Calculated properties

With r²SCAN + one-dimensional multiphonon theory with HSE06 coupling, we obtain for a sodium interstitial in low quartz (SiO2) (total magnetic moment 1 μB for q = 0 and 0 μB for q = -1, metastable configuration at q = 0) (remark: one charge is never the lowest (negative U); one vibration describes it poorly; near or past the s-wave limit, so it only shows fast capture; such values missed their lab check badly, and real capture can be far faster) a direct multiphonon capture cross-section at 300 K (electron capture at charge 0) of 3.6e-13 cm².
Calculations on the reaction SiHCl3(g) → SiHCl2* + Cl* (dissociative adsorption) at two bonded surface atoms (bare Ge and bare Ge) on otherwise H-covered Ge(110) (1.36 nm² cell) with HSE06-D3(BJ)//r²SCAN+rVV10 with a ωB97M-V cluster correction (remark: r2SCAN+rVV10 missed its lab check on barriers) yield an activation barrier (from the adsorbed state) of 0.55 eV, a transition-state energy (relative to the separated reactants) of 0.06 eV, a reverse barrier of 1.80 eV and an overall barrier (largest rise from any state to a later one) of 0.55 eV.
With HSE06, we obtain for N on O's site in amorphous In-Ga-Zn oxide (In:Ga:Zn = 10:1:1) (at an O site originally bonded to Ga at 1.86 Å, In at 2.18 Å, In at 2.24 Å, In at 2.28 Å) (remark: a learned potential made the glass; not checked against measurements, and a related check on crystals missed; one site in one model) a reaction energy of filling the O vacancy (negative if favourable) (from ½N2, charge 0 when empty and -1 when filled, Fermi level at the conduction band minimum) of 0.04 eV and a reaction energy of filling the O vacancy (negative if favourable) (from ½N2, charge +2 when empty and -1 when filled, Fermi level at the conduction band minimum) of 0.43 eV.
With ωB97M-V//ωB97X-D3(BJ), we obtain for the gas-phase dissociation MoCp(NO)⁻ → MoCp + NO⁻ (remark: not checked against measurements) a dissociation energy at 0 K of 4.34 eV.